DFT results

| Compound | Symmetry | System | Method | Remark | Result |
|---|---|---|---|---|---|
| uncovered (111) face of copper | - | surface Cu atom (bonded to 9 Cu, and to O of the adsorbate; 0.1 Å above the adsorbate-free surface's top heavy atom; one of 6 alike) beside intact adsorbed RuO4, adsorption density 1.14 nm⁻² | r2SCAN+rVV10 | - | smallest bonded Cu–Cu distance 2.45 angstrom; max. Cu-Cu bond distance 2.61 angstrom; interatomic distance of the Cu-O bond (substrate to adsorbate) 1.98 angstrom |
| bixbyite In2O3 | Ia-3 | vacancy of O, charge +1, spin 1/2, about C1 symmetry, nucleus: In with 5 O at 2.10 to 2.18 Å, 4.12 Å from the atom with the most spin | DD-PBE0 on HSE06 geometries | probably depends on the cell's size; the isotropic part lacks core polarization | Fermi contact hyperfine parameter a of ¹¹⁵In 423 MHz; anisotropic ¹¹⁵In hyperfine interaction constant b (A∥ = a + 2b) 8.91 MHz |
| ferroelectric orthorhombic HfO2 | - | carbon in an interstitial position (C_i), lowest-energy structure on the migration pathway | HSE06 | a rival form or path lies close; not checked against measurements | relaxation volume in charge state +4 with the Fermi level at the valence band maximum 14.5 Å^3; trace of the relaxation volume tensor for q = +4, EF at the CBM 20.2 Å^3 |
| Rh(C2H4)2Cp adsorbed on Rh(211) | - | - | r2SCAN+rVV10//rev-vdW-DF2 | the same calculation in rev-vdW-DF2 missed its lab check; some starts fell apart, so it may be short-lived; the slab's lower magnetic state isn't used | formation energy (against Rh(C2H4)2Cp(g)) -3.50 eV; E_f [reference phases: Rh(s), CH4(g), H2(g)] 8.02 eV |